When ScFeRh<sub>4</sub>Al<sub>2</sub> [P4/mmm, No. 123] is calculated with DFT-r2SCAN, the formation energy is -0.94 eV per atom.